{"compound": "SrCu(OH)4·H2O", "space_group": "P2/c", "system": "(100) surface, ending in H over H and O, from the bulk band edges", "method": "HSE06 hybrid DFT", "VBM depth below vacuum [eV]": 6.0}
{"compound": "BaZnGe", "space_group": "P63/mmc", "system": "(10-11) surface, ending in Zn over Ge", "method": "r2SCAN meta-GGA", "work function [eV]": 3.4}